With HSE06, we obtain for Zr₃NbSi₄C₈ (Pm) a mean density of states in a window of roughly ±0.4 eV centred on EF of 0.179 states/eV per atom.

Calculations on the Pb₆STe₅(101̄0) surface (P3̄m1) (3.9 Å film) with HISS+SOC yield an ionization energy of 4.77 eV.

With EV93, we obtain for Te substituting for S (site 2 of 3) in wurtzite-stannite Cu2HgGeS4 (Pmn21) (1 in 16) a calculated largest Eg near the Fermi energy of 0.338 eV and a calculated ε(lowest unoccupied) − ε(highest occupied) of 0.338 eV. Experiment gives undoped Cu2HgGeS4 (high-temperature orthorhombic, Pmn21) a band gap of 1.6 eV.

With r²SCAN+SOC, we obtain for a free-standing 2D crystal of HfTaTi₂Se₈ (Cm) (1 layer) a mean density of states in a window of roughly ±0.2 eV centred on EF of 0.395 states/eV per atom.

Calculations on ordered NaNbSe₁.₅S₀.₅ (P3m1) with PBEsol (remark: without LO-TO splitting) yield a highest phonon wavenumber at q = 0 (without LO–TO splitting) of 386 cm-1.

Calculations on RhPt2Cu5 (I4/mmm) with LDA yield a mean density of states in a window of roughly ±0.4 eV centred on EF of 0.835 states/eV per atom.

Calculations on Hg substituting for Ag in RaAgSF (P4/nmm) (1 in 8) with optB88-vdW (remark: doubtful: the moment doesn't fit the electron count, so bands are partly filled on this k-mesh) yield a net μ_spin per cell of 0.778 Bohr magnetons and a largest local spin magnetic moment μ_spin of 0.158 Bohr magnetons.

With r2SCAN, we obtain for the Pd₂Au₄In₃(0 0 1) surface (C2/c) (7.6 Å film) a surface energy γ of 0.81 J/m2.

Calculations on ordered Cd₀.₂₅Mg₀.₃₇₅Hg₀.₁₂₅Zn₀.₂₅S (C2) with PBEsol yield a hole effective mass mh* harmonically averaged over directions of 0.413 m₀ and an energy relative to the composition-weighted average of CdHg₂ZnS₄ and CdMg₂ZnS₄ in their C2 forms of -0.313 meV/atom.

Calculations on neutral V_Pd (site 1 of 2) in CaYPd₆ (P6̄m2) (24-atom cell) with HISS yield a mean density of states in a window of roughly ±0.4 eV centred on EF of 0.238 states/eV per atom.

With optB88-vdW, we obtain for the BaPdGe₃(1 0 0) surface (I4mm) (9.1 Å film) a WF of 3.83 eV.

With GAM, we obtain for Zr₄Ir₄FeCoNi₂Al₄ (I4̄2m) a mean density of states in a window of roughly ±0.4 eV centred on EF of 0.639 states/eV per atom, a spin polarisation of the electronic states near the Fermi level of 3.46 % and a largest local spin magnetic moment μ_spin of 2.242 Bohr magnetons.